Calculated properties

At the r²SCAN+rVV10 level, a free-standing slab model of the (011) surface of polar orthorhombic Pmn2_1 HfO2 containing 5 cation layers (indexed on a 3.4 × 5.1 × 3.8 Å cell, at -1.5% biaxial strain, bare, faces named by its polarization as cut) (remark: not checked against measurements; the film left that phase as it relaxed, and what it became depends on the search) shows a cation layer 1 effective coordination number (layers numbered from the +P face) of 5.9, a cation layer 2 effective coordination number (layers numbered from the +P face) of 6.7, a cation layer 3 effective coordination number (layers numbered from the +P face) of 6.7, a cation layer 4 effective coordination number (layers numbered from the +P face) of 6.7 and a cation layer 5 effective coordination number (layers numbered from the +P face) of 5.9.

At the r²SCAN+rVV10 level, a free-standing 6-cation-layer (100) slab of body-centred tetragonal P42/mnm AlN (planes indexed in a 5.3 × 5.3 × 3.1 Å lattice, (2×1) surface mesh, loading of 2 H2O/33 Å² on each face) (remark: not checked against measurements) shows an effective coordination number in cation layer 1 from the surface, averaged over both faces of 3.9, an effective coordination number in cation layer 2 from the surface, averaged over both faces of 4.0 and an effective coordination number in cation layer 3 from the surface, averaged over both faces of 4.0.